Computed values

[r2SCAN+rVV10 on rescaled PBEsol geometries] Ru (P63/mmc), adsorbed atomic N on the (0001) surface, (01-19) vicinal slab, no reconstruction, alternating A/B steps, avg. terrace width 10.5 Å, coverage: 1 N per 8.1 Å of step, site: hcp at B step (close-packed, triangular microfacet), N-Ru bonds: 1 edge + 2 terrace (remark: not checked against measurements): energy relative to the most stable terrace site = 0.34 eV
[r2SCAN+rVV10 on rescaled PBEsol geometries] Cu (Fm-3m), adsorbed atomic O on the (111) surface, O* on the hcp site in the middle of the terrace (CN = 3 to terrace Cu), one adsorbate per 7.6 Å step length, non-reconstructed (332) vicinal slab, 11.7 Å terraces, close-packed B-step with a triangular microfacet (remark: not checked against measurements): energy relative to the most stable terrace site = 0.10 eV
[RPBE on rescaled PBEsol geometries] Pt (Fm-3m), adsorbed atomic S on the (111) surface, stepped (557) surface, no reconstruction, close-packed A steps separated by 13.6 Å terraces, S adsorbed every 8.3 Å along the step in a threefold fcc site formed by 1 edge and 2 terrace Pt atoms (remark: not checked against measurements): energy relative to the most stable terrace site = -0.04 eV
[RPBE on rescaled PBEsol geometries] Ag (Fm-3m), adsorbed atomic S on the (111) surface, unreconstructed (332) vicinal face with 13.2 Å terraces, close-packed B ledges (triangular microfacets) decorated with one sulfur atom per 8.6 Å, each attached to 1 Ag at the ledge's foot, 2 at its edge and 2 in the terrace (remark: not checked against measurements): energy relative to the most stable terrace site = -0.09 eV
[PBEsol] Rh (Fm-3m), adsorbed atomic O on the (111) surface, O* on the hcp site in the middle of the terrace (CN = 3 to terrace Rh), one adsorbate per 8.0 Å step length, non-reconstructed (332) vicinal slab, 12.3 Å terraces, close-packed B-step with a triangular microfacet (remark: not checked against measurements): energy relative to the most stable terrace site = 0.05 eV
[PBEsol] Ni (Fm-3m), adsorbed atomic S on the (111) surface, unreconstructed, with the A step (close-packed, with a square microfacet), on the vicinal (557) surface with terraces 12.0 Å wide, one S per 7.3 Å of step, with S at the step, bonded to 2 Ni of the step's foot, 2 Ni of the step's edge and 1 Ni of the terrace (remark: not checked against measurements): energy relative to the most stable terrace site = -0.56 eV
[r2SCAN+rVV10 on rescaled PBEsol geometries] Mo (Im-3m), adsorbed atomic H on the (110) surface, step-site H bonded to 2 edge plus 1 terrace Mo neighbors, non-reconstructed (5 4 -1) slab, steps ∥ [1-11], 11.5 Å terraces, 8.1 Å of step per adsorbate (remark: not checked against measurements): energy relative to the most stable terrace site = 0.03 eV